First-principles data

Task: estimate the r2SCAN+U, with Sm³⁺ and U = 5 eV result for NiCrGdSmSi4 (space group Pmmn, no. 59) (U: 5, valence: 3, element: Sm) (remark: with that U on Sm alone).
Answer: energy position of the topmost occupied 4f state from r²SCAN+U -5.3 eV and position of the lowest unoccupied 4f level (r2SCAN+U) 0.30 eV

Q: What does r2SCAN+U, with Gd³⁺ and U = 5 eV give for Y13Gd3O23 (space group P1, no. 1) (U: 5, valence: 3)?
A: The energy position of the topmost occupied 4f state from r²SCAN+U is -7.8 eV and the position of the lowest unoccupied 4f level (r2SCAN+U) is 3.9 eV.